Computed values

Compound; Symmetry; Case; Method; Remark; Highest-frequency Γ mode without LO–TO splitting [cm-1]
Cd4Al3GaAs4O4; P1; -; MACE-MPA-0 (machine-learned potential); without LO-TO splitting; 615
Al4In3P4As3; R3m; external pressure of 1 GPa; hybrid DFT (HSE06); without LO-TO splitting; 464